First-principles data

[r2SCAN+rVV10] α-cristobalite SiO₂(101) surface with 4.9 single silanol groups per nm², band of the Si-O stretch of OH bonded to Si (mixed with the motion of the slab's own bonds; 2 modes per cell) at the reacting site after the step O-HfCl3* + tBuOH → O-HfCl2(OtBu)* + HCl (earlier: HfCl4 binds at O-H and loses Cl as HCl), 1.6 nm² per periodic cell (remark: such values missed their lab check in r2SCAN+rVV10; the product may have lower forms): harmonic wavenumber of the band's lowest mode = 961 cm-1, harmonic wavenumber of the band's highest mode = 981 cm-1
[optB86b-vdW on r2SCAN geometries] TaN (space group P-6m2), Y on Ta's site, rich limits set by the pure elements or spontaneous vacancies, ignoring other compounds (remark: not checked against measurements): solution energy (Ta-rich, Y from bulk Y) = 1.42 eV, solution energy (N-rich, Y from bulk Y) = -1.24 eV
[r2SCAN ΔSCF on HSE06 geometries] amorphous Al2O3 on amorphous SiO2, O atom (bonded to 2 Si at 1.61 to 1.62 Å with an angle of 133°; 5.0 Å from the defect's centre; 1.9 Å into the amorphous SiO2 from the interface) at an O vacancy (charge 0; 3.1 Å into the amorphous SiO2 from the interface) in a stack (remark: atoms' shifts narrowly missed their lab check; one small model of the interface): core-level O 1s binding-energy shift (relative to the same atom without the defect) = -0.09 eV
[HSE06] cubic BN, Er incorporated on the B sublattice: highest stable charge = 1 e, lowest stable charge = 0.00 e
[r2SCAN+rVV10] a free-standing (001) film of 6 cation layers cut from tetragonal (P42/nmc) HfO2, indexed on a 3.6 × 3.6 × 5.2 Å cell, with 1 NH3 taken up on each face per 25 Å² cell (remark: not checked against measurements; the film left that phase as it relaxed, and what it became depends on the search; the bare film is only metastable): energy change from the bare film (per NH3 taken up, negative if favorable) = -1.799 eV
[DD-r2SCAN] beta-Ga2O3 (space group C2/m), Ca on Ga's site next to a vacancy of Ga, on the Ga site with 4 O neighbours at a mean 1.84 Å and the Ga site with 6 O neighbours at a mean 2.00 Å, net spin 1 μB at charge -1 and 0 μB at charge -2 (remark: one charge is never the lowest (negative U); the carrier changes its orbital on the way; the host also self-traps holes; such barriers missed their lab check, and real ones can be far lower): Marcus capture barrier (hole capture at charge -2) = 0.29 eV
[r2SCAN] non-crystalline Ga-Zn oxide of metal composition Ga:Zn = 1:2, Zn atom (bonded to 4 O; 2.35 Å from the defect) at an O vacancy with one H 3.9 Å away (charge -1; as H on metal; the missing O was bonded to 4 Zn; the metals nearest to the vacant site are Zn at 1.6 Å, Zn at 1.8 Å, Zn at 1.9 Å, Zn at 2.1 Å and Zn at 2.9 Å) (remark: not checked against measurements; a learned potential made the glass; it may ionize in a larger cell; metals trap two of the electrons, and in HSE06 such forms are almost never as stable as charge +1; without the cell's charged background, about 0.2 eV higher per unit of positive charge; with the core hole its sign may differ): initial-state Zn 1s binding-energy shift (relative to its element's mean in the defect-free film) = -0.12 eV, initial-state Zn 1s binding-energy shift (relative to the same atom without the defect) = -0.12 eV
[PBEsol] clean GaN(101̄0) slab, band of the antisymmetric Si-C stretch of CH3 bonded to Si (mixed with the rock of CH3 bonded to Si; the higher in wavenumber of 2 such; 2 modes per cell) at the reacting site after the step SiMe3(NMe2) → SiMe3* + NMe2*, 1.0 nm² per periodic cell (remark: the product may have lower forms): mean length of the stretching bonds = 1.872 Å
[HSE06] Ga dangling bond (backed by three As) with Si in place of the Ga near the interface of Al2O3 on In0.5Ga0.5As(110), 1.1 Å beneath interface 1 in In₀.₅Ga₀.₅As, upper (110) In₀.₅Ga₀.₅As–Al₂O₃ interface (remark: one site in one model; this method missed its lab check): transition level above valence band of In0.5Ga0.5As (+1/0) = 0.28 eV
[r2SCAN+rVV10] osmium adatom on platinum (111): distance to the nearest Pt atom (at its lowest site) = 2.41 Å, height above the clean surface's outermost atom (at its lowest site) = 1.65 Å, Bader charge (at its lowest site) = 0.40 e, magnitude of its Hirshfeld spin moment (at its lowest site) = 2.38 μB, energy in the hcp hollow less that in the fcc hollow = 0.245 eV
[r2SCAN+rVV10//rev-vdW-DF2] the reaction CH3CH(CH2)NCHCHNCH(CH3)CH3* → CH3CH(CH3)NCHCHNC(CH2)CH3* + H* on Al-terminated NiAl(100) (remark: not checked against measurements): reaction energy (each species adsorbed separately) = 0.08 eV
[binary-encounter-Bethe (BEB) theory on G0W0 levels//ωB97X-D3(BJ)] gaseous TaO2H, name: hydridodioxotantalum (remark: not checked against measurements): electron-impact ionization rate coefficient (Maxwellian electrons, kT = 2 eV) = 1.7e-16 m³/s, electron-impact ionization rate coefficient (Maxwellian electrons, kT = 3 eV) = 1.6e-15 m³/s, electron-impact ionization rate coefficient (Maxwellian electrons, kT = 5 eV) = 1.1e-14 m³/s, electron-impact ionization rate coefficient (Maxwellian electrons, kT = 10 eV) = 5.9e-14 m³/s
[r2SCAN] amorphous In-Zn oxide (In:Zn = 1:1), O atom (bonded to 3 In; 3.46 Å from the defect) at an O vacancy holding two H (charge +2; as one H on metal and a hydroxyl; the missing O was bonded to 3 In and 1 Zn; nearest metals Zn at 1.8 Å, In at 2.2 Å, In at 2.3 Å, In at 2.8 Å and In at 3.0 Å) (remark: such values missed their lab check; a learned potential made the glass): quadrupole coupling C_Q of ¹⁷O = 5.63 MHz, field-gradient asymmetry η = 0.48
[HSE06 ΔSCF on r2SCAN+rVV10 geometries] AlN(10-10), with one F on each top Al and one H on each top N, Cl atom (bonded to Mo; accepting 2 H bonds from N; one of 2 alike) of intact adsorbed MoO2Cl2, θ = 1.08 nm⁻² (remark: its lab check passed, but had no case like this): core-level Cl 2p3/2 binding energy (from the vacuum level of the adsorbate-free surface, calibrated to one measured line) = 204.78 eV
[PBEsol on r2SCAN+rVV10 geometries] free-standing (111) slab of polar orthorhombic (Pca21) ZrO₂ with 3 cation layers, c as the polar axis, uptake of 4 H₂O per surface plus transfer of 1 H⁺ from the positive to the negative surface, cell area 46 Å² (remark: not checked against measurements; some molecules are loosely bound and turn easily; sensitive to the arrangement of H): vacuum level at the polarization's positive face minus that at its negative face = 0.72 eV
[HSE06] Cl_O defect in a-In-Ga-Zn-O with a cation ratio of In:Ga:Zn = 1:3:2, nearest neighbors of the original O atom: Ga (1.84 Å), Zn (1.98 Å), Ga (2.01 Å), Zn (2.16 Å) (remark: a learned potential made the glass; not checked against measurements; one site in one model; a lower form of another sort isn't counted): Fermi level, counted upwards from the conduction band minimum, at which the ion takes two electrons and parts into a neutral O vacancy and a distant ion (charge +1) = 0.04 eV